Calculated properties

We ran r2SCAN on r2SCAN+rVV10 geometries on a surface Ru atom (bonded to H and 9 Ru, and to Ru of the adsorbate; 1.2 Å below the adsorbate-free surface's top heavy atom) beside intact adsorbed (benzene)(1,3-cyclohexadiene)ruthenium on Ru(0001)-p(2×2)-O (θ = 1/4, hcp sites) (coverage 0.99 per nm²) (remark: partly dissociated, with a bond stretched by over 18%; at best metastable, as a reacted form is lower) and found that its ground-state Bader charge of Ru is -0.05 e and its Bader charge of Ru with the core hole (hole charge included) is -0.34 e.